Computed values

revM06 run on CaAu2Se2 (space group P-3m1) finished: theoretical lowest direct bandgap = 0.577 eV
PBEsol+DMFT run on Pt3TcO6 (space group Cmmm, orthorhombic), -3% (010) biaxial strain finished: largest local d moment surviving at long times in the paramagnet = 0.081 μB, instantaneous d-shell moment (maximum over sites) = 1.165 μB, QP mass enhancement = 1.031
SCAN+rVV10 run on Sn2CoFe4 (space group R-3m, rhombohedral), P = 12 GPa finished: D(E) averaged from about 0.2 eV below to about 0.2 eV above EF = 0.471 states/eV per atom, spin polarization P close to the Fermi level = -27.83 %, maximum site-projected spin moment = 2.728 μB
MGGAC run on CoAg2Cu2Al5 (space group Cm) finished: theoretical band-gap energy = 0.0 eV
PET-MAD-S 1.6 (machine-learned potential) run on Hf3Ta2N5 (space group C2/m), +1.2% biaxial strain in the (001) plane finished: atomic volume = 11 Å^3/atom
hybrid DFT (HSE06) run on wurtz-stannite CdAg2GeS4 finished: optical absorption threshold at 10 per micron = 3.284 eV, power reflection coefficient at 589 nm = 20.68 %, n(589 nm) = 2.665, imaginary part of the refractive index at 589 nm = 0.076, n(193 nm) = 2.350, imaginary part of the refractive index at 193 nm = 1.374
r²SCAN+rVV10 run on rock-salt gallium nitride (space group Fm-3m, cubic) finished: theoretical lowest direct bandgap = 3.446 eV [expt.: GaN (wurtzite, P63mc): band gap = 3.39 eV (298 K)]
DFT (r2SCAN) run on Sc4O (space group Cmce, orthorhombic), +3.6% shear deformation between [001] and [010] finished: D(E) averaged from about 0.2 eV below to about 0.2 eV above EF = 1.565 states/eV per atom, elastic strain energy = 2.759 meV/atom, tangential stress = 1.331 GPa
hybrid DFT (HSE06) run on ZnPd4La (space group F-43m, cubic) (remark: doubtful: it includes the strain energy of another functional's geometry) finished: ΔEf = -0.8 eV/atom
PET-MAD-S 1.6 (machine-learned potential) run on ordered Mg0.5Cd0.5SiAs2 (space group Aem2, orthorhombic) finished: bulk modulus B0 = 58 GPa
DFT (PBEsol) run on Ni3In2As (space group R-3m, rhombohedral) finished: ΔEf = -0.2 eV/atom
hybrid DFT (HSE06) run on Al7P2AsSb4 (space group R3m) finished: theoretical lowest direct bandgap = 1.007 eV
DFT (r2SCAN) run on Pd7Rh2 (space group Fmmm, orthorhombic) finished: theoretical band-gap energy = 0.0 eV
AM05 run on SnW2Ta (space group Ama2, orthorhombic) (remark: doubtful: it includes the strain energy of another functional's geometry) finished: ΔEf = 0.1 eV/atom
DFT (PBEsol) run on Mg2Cd5STe6 (space group Cm), +2% uniaxial strain along [010], other dimensions held finished: electron effective mass m* = 0.10 m_e
DFT (PBEsol) run on Hf3ZrPd4Ge4 (space group Pm), +1% biaxial strain in the (001) plane, other dimensions held finished: elastic strain energy = 3.830 meV/atom, average of the two in-plane principal stresses (tension taken as positive) = 3.627 GPa